CdSb-type ZnAs, at p = 12 GPa by r2SCAN → d<sub>max</sub> from As to its first coordination shell 2.566 angstrom, ΔV/V -11.66 %
In<sub>5</sub>GaAs<sub>2</sub>Sb<sub>4</sub> in C2, no. 5, biaxial ε<sub>∥</sub> = +3%, (001) plane by r2SCAN → d<sub>max</sub> from As to its first coordination shell 2.733 angstrom, ε<sub>⊥</sub> (normal to the (001) plane) -2.436 %
ordered In<sub>0.25</sub>Ga<sub>0.75</sub>P<sub>0.75</sub>As<sub>0.25</sub> in Amm2, no. 38, +1% uniaxial strain parallel to [001] by HSE06 → d<sub>max</sub> from As to its first coordination shell 2.489 angstrom, avg. transverse strain ε<sub>T</sub> -0.309 %
TaMoAs<sub>2</sub> in Imm2, no. 44, biaxial ε<sub>∥</sub> = -1%, (100) plane by r2SCAN → d<sub>max</sub> from As to its first coordination shell 2.593 angstrom, ε<sub>⊥</sub> (normal to the (100) plane) 0.841 %
Al2In2PAs3 in C2/m, +3.6% biaxial strain in the (001) plane by PBEsol → d<sub>max</sub> from As to its first coordination shell 2.954 angstrom, ε<sub>⊥</sub> (normal to the (001) plane) -2.514 %
InAlPAs in Pmm2, +0.75% uniaxial strain along [001] by HSE06 → d<sub>max</sub> from As to its first coordination shell 2.610 angstrom, avg. transverse strain ε<sub>T</sub> -0.249 %
GaAl3PAs3 in Amm2 by r2SCAN → d<sub>max</sub> from As to its first coordination shell 2.465 angstrom
Ga2Al3P4As in Imm2, +1.2% biaxial strain in the (010) plane by r2SCAN → d<sub>max</sub> from As to its first coordination shell 2.451 angstrom, ε<sub>⊥</sub> (normal to the (010) plane) -0.633 %
B<sub>3</sub>AlP<sub>3</sub>As in Amm2, no. 38, at p = 3 GPa by r2SCAN → d<sub>max</sub> from As to its first coordination shell 2.253 angstrom, ΔV/V -2.244 %
AlBAsSb in Pmm2, -0.5% biaxial strain in the (001) plane by r2SCAN → d<sub>max</sub> from As to its first coordination shell 2.427 angstrom, ε<sub>⊥</sub> (normal to the (001) plane) 0.323 %
ordered AlP<sub>0.25</sub>As<sub>0.75</sub> in Pmm2, no. 25, -1.5% uniaxial strain parallel to [001] by r2SCAN → d<sub>max</sub> from As to its first coordination shell 2.459 angstrom, avg. transverse strain ε<sub>T</sub> 0.495 %
In3AlSb2As2 in C2, at 1 GPa by HSE06 → d<sub>max</sub> from As to its first coordination shell 2.650 angstrom, ΔV/V -1.767 %